First-principles data

tetragonal hafnium rhodium nitride Hf4RhN2 (I4/mmm, no. 139) was studied in DFT (PBEsol), where its average volume per atom equals 14.5 Å3/atom. MnAg3 (P4/nmm) was studied in DFT (r2SCAN), where its total magnetic moment per atom equals 0.00 μ_B/atom. tetragonal thallium copper oxide TlCuO (I-4m2, no. 119) (temperature: 600, bands: hse06, carriers: holes, doping: 19) was studied in strained cells' stresses (r2SCAN+U), where its longitudinal modulus used as AMSET input equals 44 GPa. tetragonal SrAuIn6 intermetallic (P4/mmm, no. 123) was studied in the bands' velocities (r2SCAN, with PBEsol's spin-orbit correction), where its ω_p (r2SCAN + SOC correction, if any) equals 4.84 eV.